{"formula": "Ca3Sc3ZnS8", "sg": "R-3m", "case": "nitrogen-for-sulfur substitution (NS) (6-fold site), on 1 of 16 sublattice sites", "xc": "r²SCAN", "remark": "doubtful", "energy of substitution [eV]": 1.25}
{"formula": "Sc8C3O", "sg": "R-3m", "case": "neutral interstitial carbon (C(i)), 48-atom supercell, elemental reference states", "xc": "optB86b-vdW", "remark": "doubtful: it includes the strain energy of another functional's geometry", "E_f [eV]": -1.67}